Calculated properties

formula  symmetry  case  method  remark  result  observed
B8ClNSc6  R3m  -  DFT-r2SCAN  -  total magnetic moment per atom 0.00 μB per atom  -
NiCu8Ge3  P63  -  DFT-r2SCAN  -  density 8.49 g/cm³; energy above the convex hull of competing phases 64 meV per atom; cohesive energy Ec 3.93 eV per atom; DOS(EF) 0.32 per eV per atom  -
Al2Ni5O8(001) surface  Immm  -  r2SCAN+U  -  E_surf 1.11 J m⁻²  -
AlHfNi  P-62m  -  DFT-r2SCAN  -  RMS Fermi velocity vF,rms 4.12 10⁵ m/s  -
FLa4N2  R-3m  -  DFT-PBEsol  -  density 6.80 g/cm³; energy above the convex hull of competing phases 22 meV per atom; DOS(EF) 0.65 per eV per atom  -
RbLiScHfO3N  Pmma  -  r2SCAN+rVV10  -  B0 117 GPa  -
Al2N4SiZn  Cm  -  DFT-r2SCAN  -  density 4.08 g/cm³; energy above the convex hull of competing phases 5 meV per atom; cohesive energy Ec 5.36 eV per atom  -
BaPbSi3O9  P-6c2  neutral O vacancy  DFT-r2SCAN  -  total magnetic moment change ΔM upon vacancy formation 0.00 Bohr magnetons  -
CoPrSi  P4/nmm  -  DFT-r2SCAN  -  volume 19.5 Å³/atom  -
beta-SiZr  Cmcm  -  DFT-r2SCAN  -  density 5.62 g/cm³; energy above the convex hull of competing phases -103 meV per atom; cohesive energy Ec 6.15 eV per atom; DOS(EF) 0.24 per eV per atom  SiZr (phase not stated): density = 5.56 g/cm³ (X-ray)
Ni9Pt7  R-3m  -  DFT-r2SCAN  -  largest atomic magnetic moment 1.01 Bohr magnetons; volume magnetization μ0M 0.54 T; Fermi-level spin polarization magnitude 46 %; energetic preference for ferromagnetism over the lowest-lying alternative ordering 50 meV per magnetic atom  -
La6AgSb5  I4/mmm  -  DFT-r2SCAN  -  density 6.53 g/cm³; energy above the convex hull of competing phases 85 meV per atom; cohesive energy Ec 4.50 eV per atom; DOS(EF) 0.42 per eV per atom  -
CdLiRhSn  P63mc  -  r2SCAN+rVV10  -  B0 94 GPa  -
Ca3NaSi8  R-3m  -  DFT-r2SCAN  -  volume 22.4 Å³/atom  -
C18Nb6O2Zr13  R-3m  -  DFT-r2SCAN  -  density 6.84 g/cm³; energy above the convex hull of competing phases 106 meV per atom; cohesive energy Ec 7.56 eV per atom; DOS(EF) 0.39 per eV per atom  -
half-Heusler CoHfSb  F-43m  -  r2SCAN+rVV10  -  theoretical smallest valence-to-conduction band separation at the same k-point 2.06 eV  -
Cu2O4S  Fddd  -  DFT-r2SCAN  -  energy gain upon hole self-trapping 0.16 eV; self-trapped hole (STH) level above Ev 0.46 eV  -
Ni2Pd3(001) surface  C2/c  -  DFT-r2SCAN  -  WF 4.85 eV  -
BaC2  P3121  -  DFT-HSE06  -  theoretical smallest valence-to-conduction band separation at the same k-point 3.64 eV  -
Lu2NiSn6  Cmmm  H_i  DFT-r2SCAN  -  H binding energy (one added atom) -0.33 eV; change in cell volume induced by one extra hydrogen atom 3.4 Å3; change in total magnetic moment of the cell on adding one H atom 0.00 Bohr magnetons  -
V7Mn6Fe2  I4/mmm  (101) surface  DFT-r2SCAN  -  E_surf 2.39 J m⁻²  -
GeP2S6  R3  -  r2SCAN+rVV10  -  density 2.84 g/cm³; energy above the convex hull of competing phases 14 meV per atom; cohesive energy Ec 3.55 eV per atom  -
Li3Ta8Ir8Al3Sn5  Pmm2  -  DFT-PBEsol  -  total magnetic moment per atom 0.00 μB per atom  -
Pb2Zr(10-10) surface  P6222  -  DFT-r2SCAN  -  E_surf 0.84 J m⁻²  -
Hg2InKS4(001) surface  I222  -  DFT-r2SCAN  -  E_surf 0.18 J m⁻²  -
KPaS4Sc2  R-3m  -  DFT-r2SCAN  -  density 4.84 g/cm³; energy above the convex hull of competing phases 11 meV per atom; cohesive energy Ec 5.36 eV per atom; DOS(EF) 0.35 per eV per atom  -
Ge6Mn6Nb  P6/mmm  -  DFT-r2SCAN  -  formation energy from the elements -0.19 eV per atom  -
Hf2N3H2  R-3m  (0001) surface  rev-vdW-DF2  -  WF 2.51 eV  -
Mg4InSbTe4  C2221  -  DFT-HSE06  -  theoretical smallest valence-to-conduction band separation at the same k-point 1.95 eV; density 4.10 g/cm³  -
PdTe2V  Pmna  -  r2SCAN+rVV10  -  volume 23.6 Å³/atom  -
zinc-blende GaAs  F-43m  interstitial H  DFT-r2SCAN  -  H binding energy (one added atom) -2.05 eV; change in cell volume induced by one extra hydrogen atom 19.5 Å3  -
B8Ba23HgO24Sb8(11-20) surface  P3m1  -  DFT-r2SCAN  perhaps lowered by a distortion  E_surf 0.70 J m⁻²  -